Computed values

Compound  Symmetry  Method  Phonon frequency ω of the mode with the highest Raman intensity [1/cm]  Percent area of the most intense Raman band  Raman efficiency dS/dΩ of the most intense line [×10⁻⁹ per cm per sr]  Raman scattering efficiency dS/dΩ summed over all modes [×10⁻⁹ per cm per sr]  Isotropic average of the electronic dielectric tensor
bismuth selenobromide  Pnma, #62  r2SCAN+rVV10 and r2SCAN  188  37  6100  16000  7.97
cesium nitrite  P3121, #152  DFT (r2SCAN)  127  23  96  410  2.43
AgScSeS  R3m, #160  DFT (r2SCAN)  50  49  3000  6100  8.02
Ba2ZnGe2O7  P-421m, #113  DFT (r2SCAN)  762  33  85  260  3.14